First-principles data

Calculations on Pd4Ir4Si3Ge in I4mm, no. 107 with LDA (remark: doubtful: it includes the strain energy of another functional's geometry) yield a heat of formation of -0.43 eV/atom.

With PBEsol, we obtain for CaLa3Se4 in Cmmm, no. 65 a heat of formation of -2.01 eV/atom.

With vdW-DF-cx, we obtain for HgAlSbSe in R3m, no. 160 a softest optical mode frequency at q = 0 (negative if unstable) of 29.66 1/cm.

Calculations on C4H4N6O5 in P21/c, no. 14 with rVV10 (remark: doubtful) yield a hole eff. mass (directional harmonic avg.) of 4.773 m_e.

With PET-OMat-S (machine-learned potential), we obtain for NbSiC2 in R3m, no. 160 a softest optical mode frequency at q = 0 (negative if unstable) of 148.6 1/cm.

With SOGGA, we obtain for MgPt4Zn3 in I4/mmm, no. 139 (+2.4% biaxial strain in the (100) plane) an atomic volume of 14.4 Å³ per atom.

With HSE06, we obtain for La6P2SbAs3 in Cm, no. 8 a N(E) within ~0.4 eV of EF of 0.079 states/eV per atom.

Calculations on CaZn2S3 in C2/m, no. 12 with PBEsol yield a bulk modulus B0 of 79 GPa.

Calculations on Mg4CdHgSn2Se8 in Pm with AK13 yield a theoretical smallest direct gap of 2.091 eV.

With BLYP, we obtain for MnFePtNi in Pmmm, no. 47 a net magnetization of 0.00 μ_B/atom.

Calculations on Mg3RuPd2InPb2 in Amm2 (on the lattice of Mg3RuPd2InGe2) with BEEF-vdW (remark: doubtful) yield a N(E) within ~0.2 eV of EF of 0.408 states/eV per atom.

Calculations on Ni5AgSe in P4/mmm, no. 123 with SevenNet-0 (machine-learned potential) yield a softest optical mode frequency at q = 0 (negative if unstable) of 88.87 1/cm.